First-principles data

- orthorhombic CaY2S4 in Cmcm, #63: r²SCAN heat of formation -2.41 eV per atom
- Sc4HfGa5 in P4/mmm: r²SCAN orbital-resolved DOS at EF for Sc 3d (eV⁻¹ per Sc atom) 0.84, orbital-resolved DOS at EF for Hf 5d (eV⁻¹ per Hf atom) 0.86, orbital-resolved DOS at EF for Ga 4s (eV⁻¹ per Ga atom) 0.032, orbital-resolved DOS at EF for Ga 4p (eV⁻¹ per Ga atom) 0.23
- rhombohedral CuFeF6 in R-3, #148: r2SCAN+U magnetization M 0.38 μ_B/atom
- monoclinic silicon in C2/m, #12: r²SCAN electron effective mass along the b axis 0.15 mₑ, effective electron mass at 11° to the [101] direction 0.34 mₑ, effective electron mass at 30° to the [10−1] direction 2.0 mₑ; vs measured: Si (phase not stated): electron mass 0.19 m_e (lowest value of the anisotropic mass)
- hexagonal TiTaSi in P-62m, #189: r²SCAN incompressibility 190 GPa
- Ag2As2O7 in C2/m: r²SCAN bulk/shear modulus ratio 2.63, longitudinal speed of sound 4.75 km s⁻¹, S-wave velocity VS 2.39 km s⁻¹, average elastic wave velocity vm 2.68 km s⁻¹, Debye temperature 331 K, κph,min 0.91 W/(m·K)
- rhombohedral ordered K0.5Na0.5AlH4 in R-3m, #166: r²SCAN avg. Bader charge (K) 0.87 e, avg. Bader charge (Na) 0.87 e, avg. Bader charge (Al) 2.28 e, avg. Bader charge (H) -0.79 e
- orthorhombic Gd3Ni in Pnma, #62: r²SCAN magnetic polarization J 2.53 T, spin polarization at EF 16 %
- CsPtSn2 in Cmcm: r²SCAN free-carrier plasma frequency 3.30 eV, Fermi-surface rms average of vF 5.59 ×10⁵ m/s, ρ0λ product 27.2 ×10⁻¹⁶ Ω m², min. plasma freq. 1.56 eV, largest intraband plasma frequency 4.07 eV, best-axis ρλ 17.0 ×10⁻¹⁶ Ω m²
- Ti2Co2In in Immm: r²SCAN occupation n_3d per Ti atom 2.9, EF-referenced center of mass of the occupied Ti 3d partial DOS -1.96 eV, occupation n_3d per Co atom 7.8, EF-referenced center of mass of the occupied Co 3d partial DOS -2.38 eV, occupation n_5s per In atom 1.2, EF-referenced center of mass of the occupied In 5s partial DOS -6.87 eV
- monoclinic InSbSe in Cm, #8: r2SCAN+rVV10 volume 29.5 Å³ per atom
- tetragonal Ca2ScPd5Zn2 in P4/mbm, #127: r²SCAN Pd–Zn nearest-neighbor distance 2.51 Å, Sc–Pd nearest-neighbor distance 2.81 Å, Ca–Zn nearest-neighbor distance 2.84 Å